First-principles data

DFT-HSE06 gives a (110)-oriented surface of Pd8AuIn2 intermetallic in C2/m (7.7 Å thick film) a computed band gap E_g of 0.0 eV. DFT-HSE06 gives a (101)-oriented surface of TaV4Mo5 intermetallic in P4/mmm (9.0 Å thick film) a work function φ of 3.9 eV.